First-principles data

| crystal | case | theory | remark | Cu 2p3/2 core-level binding energy relative to EF (calibrated against one experimental peak) [eV] | Cu 2p3/2 binding energy shift relative to the substrate peak [eV] |
|---|---|---|---|---|---|
| bare (111)-oriented copper surface | surface Cu atom (bonded to 9 Cu, and to Si of the adsorbate; 0.1 Å below the adsorbate-free surface's top heavy atom; one of 2 alike) beside the adsorbed product of the step SiH2* → SiH* + H* (earlier: SiH4 dissociates at its bond to H, then the fragment gives H to the face), adsorbed at an areal density of 1.14/nm² | RPBE ΔSCF on r2SCAN+rVV10 geometries | its lab check passed, but had no case like this; the product may have lower forms | 933.10 | 0.29 |